Simulation summary

In substituting for Al (next to 2 Al and 6 Cu) in Ca2Cu7Al3 [P2/m] (1 in 6) was studied in HSE (remark: doubtful: it includes the strain energy of another functional's geometry), where its ΔE<sub>sub</sub> equals 0.30 eV. The (001) surface of Ru5Pt4 [I4/mmm] (3.8 Å film) was studied in LDA, where its mean density of states in a window of roughly ±0.2 eV centred on E<sub>F</sub> equals 1.243 states/eV per atom. Within HSE, substitutional Sr on the Rb site (SrRb) in Rb<sub>2</sub>CoS<sub>2</sub> (rubidium cobalt sulfide) [Ibam, No. 72] (1/12 substitution) (remark: not the ground state) is found to have a calculated largest eigenvalue gap in the neighborhood of the Fermi level of 1.577 eV, a calculated E<sub>LUMO</sub> − E<sub>HOMO</sub> of 1.577 eV, a M<sub>tot</sub> per cell of 17 μ_B and a largest on-site spin moment of 2.592 μ_B. Within GGA-PBEsol, Cu<sub>2</sub>HfS<sub>3</sub> (copper hafnium sulfide) [P2<sub>1</sub>/m, No. 11] is found to have a hole effective mass (harmonic mean over directions) of 0.469 mₑ and a median photon energy of the optical transitions of 3.506 eV. A (11-20)-oriented surface of Pt-Au-Ag compound PtAuAg<sub>2</sub> [P-6m2, No. 187] (d<sub>slab</sub> = 4.2 Å) was studied in r²SCAN, where its calculated band gap equals 0.00 eV. A (111)-oriented surface of Y<sub>6</sub>Al<sub>2</sub>N (yttrium aluminum nitride) [Fm-3m, No. 225] (d<sub>slab</sub> = 16.4 Å) was studied in r2SCAN+SOC, where its vacuum work function equals 3.54 eV. the Nb-Ta-W compound NbTa<sub>5</sub>W<sub>3</sub> [Imm2, No. 44] was studied in MACE-MPA-0 (machine-learned potential), where its polycrystalline shear modulus in the Voigt-Reuss-Hill approximation equals 72.75 GPa, its Hill-averaged Young's modulus equals 199.1 GPa, its highest Γ-point phonon frequency of the simulation cell equals 206.4 1/cm, its mixing energy relative to NbW<sub>8</sub> and NbTa<sub>8</sub> in the I4/mmm structure equals -62.15 meV/atom, its polycrystalline Poisson's ratio ν (Hill average) equals 0.368 and its isotropic aggregate V<sub>P</sub> equals 4.619 km/s. SrNiSi<sub>2</sub> (strontium nickel silicide) [R-3m, No. 166] was studied in MACE-MPA-0 (machine-learned potential) (remark: without LO-TO splitting), where its top zone-centre optical mode equals 320 1/cm. Within r²SCAN, Ba4Au3 [C2/m] is found to have an average volume per atom of 42.4 Å3/atom. Within HSE, a neutral Fe vacancy in FeMn2S4 [Cm] (28-atom cell, from the pure elements) (remark: doubtful: it includes the strain energy of another functional's geometry) is found to have a defect formation energy of 1.80 eV. Within DSH, a neutral Cl vacancy (VCl) in Rb<sub>2</sub>KRhCl<sub>6</sub> (rubidium potassium rhodium chloride) [P-3m1, No. 164] (30-atom host supercell) is found to have a calculated largest eigenvalue gap in the neighborhood of the Fermi level of 5.537 eV, a calculated E<sub>LUMO</sub> − E<sub>HOMO</sub> of 5.537 eV, a M<sub>tot</sub> per cell of 1 μ_B and a largest on-site spin moment of 0.816 μ_B. Ba substituting for Ca (20-fold site) in Ca3PtNi8 [R-3m] (1 in 9) was studied in PET-OMat-S (machine-learned potential), where its ΔE<sub>sub</sub> equals 1.27 eV. The (010) surface of MgCd2Zn2S5 [Cm] (3.9 Å film) was studied in HSE, where its ⟨d<sub>NN</sub>⟩ equals 2.312 angstrom, its vertical distance between the film's topmost and bottommost nuclei equals 2.458 angstrom and its smallest interatomic separation equals 2.254 angstrom. Within PET-OMAD-S+D3(BJ) (machine-learned potential), the GaAl<sub>2</sub>PSb<sub>2</sub> (100) surface [Imm2, No. 44] (d<sub>slab</sub> = 6.3 Å) is found to have an E<sub>surf</sub> of 0.91 J/m2. Within LDA, AgCd2AlS4 [I-42m] is found to have a θ<sub>D</sub>^el of 244.3 K. A neutral Zr vacancy in ZrMoSi4C6 [Pmm2] (48-atom cell) was studied in r²SCAN, where its mean radial displacement of the defect's first coordination shell (positive outward) equals 0.050 angstrom and its largest displacement of a host atom equals 0.578 angstrom. the CdGa<sub>2</sub>GeO<sub>6</sub> (001) surface [C2/c, No. 15] (d<sub>slab</sub> = 7.9 Å) was studied in HSE (remark: doubtful: it includes the strain energy of another functional's geometry), where its E<sub>surf</sub> equals 1.23 J/m2. Within TM, the HfSbTe (100) surface [Immm, No. 71] (d<sub>slab</sub> = 5.8 Å) (remark: doubtful) is found to have a mean density of states in a window of roughly ±0.2 eV centred on E<sub>F</sub> of 0.435 states/eV per atom. A neutral Na vacancy (VNa) in NaInP (sodium indium phosphide) [C2/m, No. 12] (36-atom supercell, referenced to the pure elements) was studied in HSE (remark: doubtful: it includes the strain energy of another functional's geometry), where its defect formation energy equals 1.52 eV. Within r²SCAN, substitutional P on the N site (PN) in TiMoCN [P6<sub>3</sub>mc, No. 186] (1/8 substitution) (remark: doubtful) is found to have a ΔE<sub>sub</sub> of 2.18 eV. A neutral Ru-on-Hf antisite defect (RuHf) in Hf-Ru-Rh-In compound HfRuRhIn [F-43m, No. 216] (32-atom supercell, referenced to the pure elements) was studied in TM (remark: doubtful: it includes the strain energy of another functional's geometry), where its defect formation energy equals 3.82 eV. A (100)-oriented surface of Hf-Ti-Ga compound Hf<sub>2</sub>TiGa<sub>2</sub> [P4/mbm, No. 127] (d<sub>slab</sub> = 10.4 Å) was studied in r2SCAN+D3(BJ)-ATM, where its mean density of states in a window of roughly ±0.2 eV centred on E<sub>F</sub> equals 0.589 states/eV per atom, its spin polarization P close to the Fermi level equals 17.24 % and its largest on-site spin moment equals 1.270 μ_B. The (11-20) surface of RbErO2 [R-3m] (3.4 Å film) was studied in MS1, where its largest on-site spin moment equals 2.849 μ_B. CsCdBiBr6 [P312] was studied in PET-OMAD-S (machine-learned potential), where its E<sub>f</sub> equals -1.16 eV/atom. Within HSE, a (111)-oriented surface of Y<sub>6</sub>Al<sub>2</sub>O (yttrium aluminum oxide) [Fm-3m, No. 225] (d<sub>slab</sub> = 16.4 Å) is found to have a vacuum work function of 3.56 eV. Within rVV10, a sheet of TaMo3ReS10 [Cm] (1 layer) is found to have an electron affinity of 4.87 eV. A neutral Au-on-Hf antisite defect (AuHf) in Hf-Au-Al compound HfAuAl [P-6m2, No. 187] (36-atom host supercell) was studied in GGA-PBEsol, where its mean density of states in a window of roughly ±0.4 eV centred on E<sub>F</sub> equals 0.503 states/eV per atom. Within PET-OMAD-S (machine-learned potential), Rb<sub>2</sub>MgI<sub>4</sub> (rubidium magnesium iodide) [I4/mmm, No. 139] is found to have a C<sub>44</sub> of 2.62 GPa, a highest Γ-point phonon frequency of the simulation cell of 185.7 1/cm, a polycrystalline Poisson's ratio ν (Hill average) of 0.328, an isotropic aggregate V<sub>P</sub> of 2.269 km/s, a polycrystalline shear wave velocity of 1.149 km/s and a θ<sub>D</sub>^el of 110.0 K. Substitutional Pb on the Cu site (PbCu) in Cu<sub>2</sub>HgSnS<sub>4</sub> (copper mercury tin sulfide) [I-42m, No. 121] (1/8 substitution) was studied in GGA-PBEsol, where its ΔE<sub>sub</sub> equals 1.25 eV. Within HSE, a neutral Mo vacancy (VMo) in Nb-W-Mo compound NbW<sub>4</sub>Mo [P3m1, No. 156] (36-atom supercell, referenced to the pure elements) (remark: doubtful: it includes the strain energy of another functional's geometry) is found to have a defect formation energy of 5.06 eV. A (001)-oriented surface of Cs<sub>2</sub>MnSnTe<sub>4</sub> (cesium manganese tin telluride) [Fddd, No. 70] (d<sub>slab</sub> = 12.7 Å) was studied in GGA-PBEsol, where its largest on-site spin moment equals 4.234 μ_B. Within GW (G0W0@r2SCAN), substitutional Al on the Ga site (AlGa) (site 2 of 6) in ordered GaAs<sub>0.25</sub>Sb<sub>0.75</sub> [Cm, No. 8] (x_Al = 12.5%) is found to have a calculated largest eigenvalue gap in the neighborhood of the Fermi level of 0.841 eV and a calculated E<sub>LUMO</sub> − E<sub>HOMO</sub> of 0.841 eV. When undoped GaAs0.25Sb0.75 (alloy, F-43m) is measured, the band gap is 0.68 eV (polycrystal, 300 K, optical).